Calculated properties

WC gives CdBe2N2 [P-3m1] an electron band mass of 0.22 mₑ.